{"formula": "Ru2ZrAl", "sg": "P4/mmm", "xc": "DFT (r2SCAN)", "electric field gradient (EFG) Vzz at ruthenium nuclei [×10²¹ V/m²]": -2.51, "asymmetry parameter of the electric field gradient at Ru": 0.00, "Ru NQCC (absolute value) [MHz]": 27.9, "highest-frequency Ru NQR line [MHz]": 8.38, "electric field gradient (EFG) Vzz at zirconium nuclei [×10²¹ V/m²]": -1.39, "asymmetry parameter of the electric field gradient at Zr": 0.00}
{"formula": "Zr3Mn2", "sg": "C2/c", "xc": "DFT (r2SCAN)", "(ρλ)_max (worst transport axis) [×10⁻¹⁶ Ω m²]": 24.8, "degree of spin polarization of the current [%]": 2}
{"formula": "Cu2S", "sg": "R-3m", "xc": "DFT (r2SCAN)", "distance to the convex hull [meV atom⁻¹]": 76, "E_coh per atom [eV/atom]": 3.73, "crystal density [g cm⁻³]": 4.40, "expt.": "Cu2S (P21/c): density 5.5 g/cm³ (specific gravity relative to water); Cu2S (phase not stated): cohesive energy 3.55 eV per atom (heats of formation)"}
{"formula": "Y2SnSi2", "sg": "P4/mbm", "xc": "DFT (r2SCAN)", "electric field gradient (EFG) Vzz at yttrium nuclei [×10²¹ V/m²]": 6.28, "asymmetry parameter of the electric field gradient at Y": 0.39, "electric field gradient (EFG) Vzz at tin nuclei [×10²¹ V/m²]": -18.4, "asymmetry parameter of the electric field gradient at Sn": 0.00, "electric field gradient (EFG) Vzz at silicon nuclei [×10²¹ V/m²]": -3.36, "asymmetry parameter of the electric field gradient at Si": 0.50}
{"formula": "Na6U2Mo4O21", "sg": "P-1", "xc": "DFT (r2SCAN)", "C24 [GPa]": -2.5, "C25 [GPa]": -5.8, "C26 [GPa]": 5.1, "C34 [GPa]": 6.5, "C35 [GPa]": -15.5, "C36 [GPa]": -3.1}
{"formula": "CaBiOsO6", "sg": "P-31c", "xc": "DFT (r2SCAN)", "Os local moment [μ_B]": 0.53}
{"formula": "AlTa4Te6Se2", "sg": "Imm2", "xc": "r2SCAN+rVV10", "3p orbital population per Al atom (occupied states)": 1.9, "5d orbital population per Ta atom (occupied states)": 4.0, "centre of gravity of the occupied Ta 5d states with respect to the top of the valence band [eV]": -2.50, "5s orbital population per Te atom (occupied states)": 1.7, "centre of gravity of the occupied Te 5s states with respect to the top of the valence band [eV]": -11.60, "5p orbital population per Te atom (occupied states)": 4.3}
{"formula": "NOClF4", "sg": "I4cm", "xc": "r2SCAN+rVV10", "ΔHf [eV/atom]": -0.7}
{"formula": "K3TeCl", "sg": "P21/m", "xc": "r2SCAN+rVV10", "average QTAIM atomic volume of K [Å³]": 23.9, "average QTAIM atomic volume of Te [Å³]": 67.2, "average QTAIM atomic volume of Cl [Å³]": 40.7}
{"formula": "RbCeCuSe3", "sg": "Cmcm", "xc": "r2SCAN+rVV10 shifted to the HSE06 gap", "na(589 nm)": 3.47, "RI at 589 nm (along b)": 2.67, "nc(589 nm)": 3.69}
{"formula": "Zr2Ti4Ga3C3", "sg": "C2/c", "xc": "DFT (r2SCAN)", "Zr 4d contribution to N(EF) in states per eV per Zr atom": 0.68, "Ti 3d contribution to N(EF) in states per eV per Ti atom": 0.60, "Ga 4s contribution to N(EF) in states per eV per Ga atom": 0.035, "Ga 4p contribution to N(EF) in states per eV per Ga atom": 0.17, "C 2p contribution to N(EF) in states per eV per C atom": 0.050}
{"formula": "Mg2PdCu", "sg": "P4/mmm", "xc": "DFT (r2SCAN)", "imaginary part of the interband dielectric function at 3 eV": 5.5, "imaginary part of the interband dielectric function at 5 eV": 4.0}
{"formula": "Ti2Pt3Al", "sg": "Cmmm", "xc": "DFT (r2SCAN)", "average QTAIM atomic volume of Ti [Å³]": 9.8, "average QTAIM atomic volume of Pt [Å³]": 21.9, "average QTAIM atomic volume of Al [Å³]": 5.5}
{"formula": "IrSb2", "sg": "Pnnm", "xc": "DFT (r2SCAN)", "imaginary part of the interband dielectric function at 3 eV": 19, "imaginary part of the interband dielectric function at 5 eV": 13}
{"formula": "LaY2C6", "sg": "C2/m", "xc": "DFT (r2SCAN)", "Drude plasma energy ħΩ_p [eV]": 6.00, "r.m.s. Fermi speed [×10⁵ m/s]": 8.52, "resistivity–mean free path product (ρλ) [×10⁻¹⁶ Ω m²]": 12.3, "smallest principal plasma frequency [eV]": 5.52, "ωp,max [eV]": 6.86, "best-axis ρλ [×10⁻¹⁶ Ω m²]": 9.63}
{"formula": "Nb5Ga2Al", "sg": "I4/mcm", "xc": "DFT (r2SCAN)", "imaginary part of the interband dielectric function at 3 eV": 20, "imaginary part of the interband dielectric function at 5 eV": 7.9}